{"formula": "Rb2PtAs2", "sg": "Cmcm, orthorhombic", "case": "(100) facet, 6.6 Å thin film", "xc": "r²SCAN", "valence band maximum below the vacuum level [eV]": 1.51}
{"formula": "Pb2STe", "sg": "C2/m, monoclinic", "case": "(001) facet, 7.2 Å thin film", "xc": "PET-MAD-S 1.6 (machine-learned potential)", "E_surf [J m⁻²]": 0.39}